A nearest-neighbor W<sub>In</sub>–V<sub>Zn</sub> pair in InGaZnO<sub>4</sub> (indium gallium zinc oxide) (space group P2/m) (cation-ordered phase, lowest-total-energy configuration at each defect charge) was studied in DFT-r2SCAN (remark: not checked against measurements), where its lowest principal value of the defect elastic dipole, q = +1, Fermi energy at the valence-band maximum (expansion positive) equals -9.0 eV, its median eigenvalue of P<sub>ij</sub> for q = +1 and E<sub>F</sub> = E<sub>v</sub> (positive = lattice expansion) equals -1.9 eV and its most positive principal value of the elastic dipole tensor for charge state +1, Fermi level pinned at the VBM (positive for an expansive defect) equals -1.0 eV.